Simulation summary

COOH adsorbed on Ir(111) precovered with 7.8 CO per nm², 1.03 nm² cell by rev-vdW-DF2 (remark: the layer rearranges into a higher form than its reference, and a lower one may exist) -> shortest interfacial O–Ir bond, adsorbate O to surface Ir 2.13 angstrom, shortest interfacial C–Ir bond, adsorbate C to surface Ir 2.01 angstrom, longest oxygen-carbon bond length in the adsorbate 1.32 angstrom, r(O–H) within the adsorbate 0.98 angstrom